Within ωB97M-V//ωB97X-D3(BJ), the gas-phase dissociative ionization e⁻ + BCl2(NHMe) → BCl(NHMe) + Cl⁺ + 2 e⁻ (remark: not checked against measurements) is found to have a thermodynamic threshold (T = 0 K) of 18.27 eV.

tetragonal (P42/nmc) HfO2 with Mg on 3.12% of the cation sites and compensating vacancies on 1.56% of the O sites (clamped to the polar phase's (111) plane at -1% biaxial strain, in its own lowest orientation, one quasi-random Hf31MgO63 cell) was studied in r²SCAN+rVV10 (remark: this method missed its lab check; the tetragonal cell is distorted, and is tetragonal only on average), where its average low-frequency dielectric constant at constant strain equals 32.6, its static ε^S_33 in the film frame, fourfold axis at ~55° to the film normal equals 29.5, its smallest principal component of the clamped static dielectric tensor equals 19.6, its median principal value of the static relative permittivity tensor, constant strain equals 34.4 and its highest principal static relative permittivity at constant strain equals 43.7.